Simulation summary

1. tetragonal Sc2AlGaN4 [P4/mmm, #123]: DFT (PBE) lattice constant a 3.091 angstrom, c lattice constant 8.804 angstrom
2. tetragonal SnHfO4 [I4_1md, #109]: PBE0@PBE computed bandgap energy 4.83 eV